Computed values

Mo at an interstitial site (Moᵢ) in m-HfO₂ was studied in HSE (remark: a lower state may be missing; less sure for a partly filled d or f shell; the host's gap may be too narrow; this method missed its lab check), where its transition level ε(-1/-2) measured from the VBM equals 5.40 eV and its transition level ε(-1/-2) measured down from the CBM equals 0.33 eV.
Within DD-r²SCAN, a defect pair of a B substitutional on C and H at an interstitial site (B_C–Hᵢ) in 4H-SiC (on the quasi-cubic site of C, net spin 1 μB at charge -1 and 0 μB at charge -2) (remark: one charge is never the lowest (negative U); the pair isn't bound at some charges) is found to have a transition level ε(-1/-2) measured from the VBM of 2.40 eV and a transition level ε(-1/-2) measured down from the CBM of 1.11 eV.
A defect pair of a C substitutional on N and a Ga substitutional on Al (C_N–Ga_Al) in AlN (in its lowest form at each charge) was studied in HSE (remark: its two charges lie on unlike sites or axes; not checked against measurements), where its transition level ε(0/-1) measured from the VBM equals 1.65 eV, its pressure coefficient of the (0/-1) transition level relative to the valence band maximum equals 4 meV/GPa and its pressure coefficient of the energy separation from the (0/-1) level up to the CBM equals 40 meV/GPa.
A N substitutional on O (N_O) in A-type La₂O₃ (net spin 1 μB at charge 0 and 0 μB at charge -1) was studied in HISS (remark: this method missed its lab check), where its transition level ε(0/-1) measured from the VBM equals 3.02 eV and its transition level ε(0/-1) measured down from the CBM equals 2.87 eV.
A defect pair of an Al substitutional on Si and a Ge substitutional on Si (Al_Si–Ge_Si) in low quartz (SiO₂) (net spin 2 μB at charge +1 and 1 μB at charge 0, in a metastable form at charge +1) was studied in r²SCAN (remark: the pair isn't bound at some charges; one charge would lose its carrier to a band; depends on the cell's size; this method missed its lab check), where its transition level ε(+1/0) measured from the VBM equals -0.21 eV and its transition level ε(+1/0) measured down from the CBM equals 6.82 eV.
interstitial O in amorphous In-Ga-Zn oxide (In:Ga:Zn = 3:2:1) (at a site where it rests at charge 0 as a peroxide ion, with O bonded to In at 2.13 Å, In at 2.27 Å, and O bonded to In at 2.23 Å, In at 2.25 Å, In at 2.34 Å) was studied in r²SCAN (remark: a learned potential made the glass; not checked against measurements, and a related check on crystals missed; a single hole may be bound too weakly; one site in one model), where its transition level ε(0/-1) measured from the VBM equals 0.57 eV and its transition level ε(-1/-2) measured from the VBM equals 0.37 eV.
A defect pair of a Mg substitutional on Ga and H at an interstitial site (Mg_Ga–Hᵢ) in GaAs (in its lowest form at each charge) was studied in r²SCAN (remark: the pair may not be bound; one charge would lose its carrier to a band), where its transition level ε(0/-2) measured from the VBM equals 1.05 eV, its pressure coefficient of the (0/-2) transition level relative to the valence band maximum equals -18 meV/GPa and its pressure coefficient of the energy separation from the (0/-2) level up to the CBM equals 129 meV/GPa.
An Y substitutional on Zn (Y_Zn) in MgZnSe₂ (#115) (an ordered alloy) was studied in HSE06 + a hydrogenic model with r²SCAN's band mass (remark: the host's gap may be too narrow; this method missed its lab check), where its transition level ε(+1/0) measured from the VBM equals 2.90 eV and its transition level ε(+1/0) measured down from the CBM equals 0.04 eV.